DFT results

crystal	space group	system	theory	remark	result
D022 NbAl₃	-	-	r2SCAN	-	ρλ along the c-axis 66.49 10⁻¹⁶ Ω m²
AlB2-type TiB₂	P6/mmm, hexagonal	at 1.5 GPa	PBEsol	-	ρλ along the c-axis 27.88 10⁻¹⁶ Ω m²
WSi2C3	P3m1	-	r2SCAN	-	ρλ along the c-axis 53.22 10⁻¹⁶ Ω m²
CaPt₅	P6/mmm, hexagonal	-	r2SCAN	-	ρλ along the c-axis 8.618 10⁻¹⁶ Ω m²
AlB2-type HfB₂	-	-	PBEsol	-	ρλ along the c-axis 24.08 10⁻¹⁶ Ω m²
hexagonal close-packed Re	-	at 5 GPa	optB88-vdW	-	ρλ along the c-axis 4.446 10⁻¹⁶ Ω m²
NbSiAs	P4/nmm, tetragonal	at 2 GPa	r2SCAN	-	ρλ along the c-axis 59.64 10⁻¹⁶ Ω m²
AuCu3-type ScGa₃	-	-0.75% biaxial strain in the (111) plane	r2SCAN	-	ρλ along the c-axis 8.913 10⁻¹⁶ Ω m²; energy difference ΔE with respect to the unstrained lattice 1.024 meV atom⁻¹; average in-plane stress (tensile positive) -1.191 GPa
hcp Zn	-	-1.2% biaxial strain in the (0001) plane	PBEsol+D3(BJ)	-	ρλ along the c-axis 6.565 10⁻¹⁶ Ω m²; average in-plane stress (tensile positive) -3.291 GPa
ThCr2Si2-type BaPd₂As₂	I4/mmm, tetragonal	-	PBEsol	-	ρλ along the c-axis 11.04 10⁻¹⁶ Ω m²
LaRh₂B₂C	I4/mmm, tetragonal	on the lattice of LaNi2B2C	r2SCAN	-	ρλ along the c-axis 14.82 10⁻¹⁶ Ω m²
TiMoC	I-4m2, tetragonal	-	PBEsol	doubtful	ρλ along the c-axis 16.58 10⁻¹⁶ Ω m²
HfRuPdSi₂	I-4m2, tetragonal	on the lattice of HfRuNiSi2	r2SCAN	-	ρλ along the c-axis 8.143 10⁻¹⁶ Ω m²
MoNb₂N₃	P-6m2, hexagonal	-	PBEsol	-	ρλ along the c-axis 15.43 10⁻¹⁶ Ω m²
IrO₂	P4₂/mnm, tetragonal	at 6 GPa	r2SCAN	-	ρλ along the c-axis 15.81 10⁻¹⁶ Ω m²
TaWSi₄	P4/mmm, tetragonal	-	PBEsol	-	ρλ along the c-axis 65.78 10⁻¹⁶ Ω m²